First-principles data

cubic Ag3 Zn1 (space group Pm-3m) by rSCAN => theoretical VBM–CBM gap 0.0 eV
S3 Se1 Sn2, isolated sheet by PBEsol (remark: doubtful) => ionization potential (IP) 6.4 eV